Calculated properties

r2SCAN meta-GGA run on WNiP₈ (space group P-31c) finished: density = 5.53 g/cc, formation energy with respect to competing phases = 15 meV/atom, E_coh per atom = 4.24 eV/atom, density of states at the Fermi level = 0.17 per eV per atom
r2SCAN meta-GGA run on Mg₃Ni₂Al (space group Fd-3m) finished: density = 3.87 g/cc, formation energy with respect to competing phases = -32 meV/atom, E_coh per atom = 3.32 eV/atom, density of states at the Fermi level = 0.43 per eV per atom
r2SCAN meta-GGA run on KIrPtGeAs (space group Imm2) finished: density = 8.66 g/cc, formation energy with respect to competing phases = 53 meV/atom, E_coh per atom = 4.56 eV/atom, density of states at the Fermi level = 0.27 per eV per atom
r2SCAN+rVV10 run on Hg₁₁Te₁₂ (space group P-42m) finished: density = 7.89 g/cc, formation energy with respect to competing phases = 48 meV/atom, E_coh per atom = 1.77 eV/atom, density of states at the Fermi level = 0.34 per eV per atom
r2SCAN meta-GGA run on ZnSiAs2 (space group P-42c) finished: density = 4.71 g/cc, E_coh per atom = 3.23 eV/atom; vs lab value: ZnSiAs2 (chalcopyrite, I-42d): density 4.7 g/cm³
r2SCAN+rVV10 run on beta-gold monoselenide finished: density = 9.74 g/cc, formation energy with respect to competing phases = -57 meV/atom, E_coh per atom = 3.31 eV/atom
r2SCAN meta-GGA run on MgSc5Nb6O24 (space group P1) finished: density = 4.73 g/cc, formation energy with respect to competing phases = 33 meV/atom, E_coh per atom = 6.80 eV/atom
r2SCAN meta-GGA run on Mg2InSbO6 (space group R3) finished: density = 5.65 g/cc, formation energy with respect to competing phases = -3 meV/atom, E_coh per atom = 4.79 eV/atom; vs lab value: Mg2InSbO6 (rhombohedral Mg3TeO6 type, R-3): density 5.43 g/cm³ (X-ray density)
r2SCAN meta-GGA run on W₂OsGa (space group P4/nmm) finished: density = 17.38 g/cc, formation energy with respect to competing phases = 143 meV/atom, E_coh per atom = 6.69 eV/atom, density of states at the Fermi level = 0.76 per eV per atom
DFT (PBEsol) run on La₇PmBi₇IO₃₂ (space group P1) finished: density = 7.65 g/cc, formation energy with respect to competing phases = 40 meV/atom
r2SCAN meta-GGA run on Ni₃P₂ (space group I4/mmm) finished: density = 5.99 g/cc, formation energy with respect to competing phases = 30 meV/atom, E_coh per atom = 4.63 eV/atom, density of states at the Fermi level = 0.63 per eV per atom
r2SCAN meta-GGA run on LiMg₂AlTe₄ (space group I-42m) finished: density = 3.84 g/cc, formation energy with respect to competing phases = 4 meV/atom, E_coh per atom = 3.16 eV/atom
r2SCAN meta-GGA run on Ba₂CeYTi₂N₆ (space group P2₁) finished: density = 5.57 g/cc, formation energy with respect to competing phases = 31 meV/atom, E_coh per atom = 5.79 eV/atom
r2SCAN meta-GGA run on BaTbPt₄ (space group F-43m) finished: density = 15.00 g/cc, formation energy with respect to competing phases = 124 meV/atom, density of states at the Fermi level = 0.72 per eV per atom
r2SCAN meta-GGA run on calcite-type aluminum orthoborate finished: density = 3.60 g/cc, E_coh per atom = 6.62 eV/atom
r2SCAN+rVV10 run on Rb₂LuScO₄ (space group C2/m) finished: density = 6.16 g/cc, formation energy with respect to competing phases = 12 meV/atom, E_coh per atom = 5.71 eV/atom
r2SCAN+rVV10 run on Sr₁₀Sb₂Te₇ (space group Cmcm) finished: density = 4.59 g/cc, formation energy with respect to competing phases = 57 meV/atom, E_coh per atom = 4.03 eV/atom
r2SCAN meta-GGA run on Ca₂Lu₂Si₂O₉ (space group P2₁/c) finished: density = 5.32 g/cc, formation energy with respect to competing phases = 9 meV/atom, E_coh per atom = 6.63 eV/atom
r2SCAN+rVV10 run on Ca₄MgSe₅ (space group I4/m) finished: density = 3.89 g/cc, formation energy with respect to competing phases = 24 meV/atom, E_coh per atom = 4.56 eV/atom
r2SCAN meta-GGA run on Dy4Zn3Al3As9 (space group P-3m1) finished: density = 6.03 g/cc
r2SCAN meta-GGA run on Hf₂TiN (space group Immm) finished: density = 10.72 g/cc, formation energy with respect to competing phases = 60 meV/atom, E_coh per atom = 6.57 eV/atom, density of states at the Fermi level = 0.45 per eV per atom
r2SCAN meta-GGA run on Ir₄Ga₃Ge₄ (space group R-3m) finished: density = 11.55 g/cc, formation energy with respect to competing phases = 109 meV/atom, E_coh per atom = 5.06 eV/atom, density of states at the Fermi level = 0.45 per eV per atom
r2SCAN+rVV10 run on CsV₆Sn₂Sb₄ (space group C2/m) finished: density = 6.29 g/cc, formation energy with respect to competing phases = 76 meV/atom, E_coh per atom = 3.97 eV/atom, density of states at the Fermi level = 0.49 per eV per atom
r2SCAN+U run on Ti₅IrO₁₂ (space group Cmmm) finished: density = 5.47 g/cc, density of states at the Fermi level = 0.067 per eV per atom